Calculated properties

HSE06 on r²SCAN geometries predicts that an O atom (bonded to 1 In, 1 Ga and 2 Zn at 1.90 to 2.15 Å) in amorphous InGaZnO4 generated with a cooling rate of 3 K/ps (quenched structure 8, no defects) (remark: such values missed their lab check; a learned potential made the glass) has a ¹⁷O quadrupole coupling constant (C_Q) of 3.12 MHz.